DFT results

With revPBE, we obtain for Ni3Pt (space group Fm-3m) a mean density of states in a window of roughly ±0.2 eV centred on E<sub>F</sub> of 1.633 states/eV per atom, a ⟨v<sub>F</sub>⟩ of 2.321 10⁵ m/s, a spin polarization around the Fermi energy of -57.21 % and a largest atomic spin magnetic moment of 0.649 μ_B.

Calculations on TaNbC2 (space group P4/mmm) with PBE yield a mean density of states in a window of roughly ±0.2 eV centred on E<sub>F</sub> of 0.336 states/eV per atom and a ⟨v<sub>F</sub>⟩ of 8.608 10⁵ m/s.

Calculations on GaAlAsP<sub>3</sub> (space group P3m1, trigonal) with PBEsol yield a mean density of states in a window of roughly ±0.2 eV centred on E<sub>F</sub> of 0.174 states/eV per atom, a Hill shear modulus of 30.30 GPa, a Hill-averaged Young's modulus of 79.12 GPa, an elastic constant C<sub>11</sub> of 124.5 GPa, an elastic constant C<sub>12</sub> of 76.01 GPa and an elastic constant C<sub>13</sub> of 28.03 GPa.

With LDA, we obtain for MgZnGeSb<sub>2</sub> (space group P-6m2, hexagonal) a mean density of states in a window of roughly ±0.2 eV centred on E<sub>F</sub> of 0.356 states/eV per atom.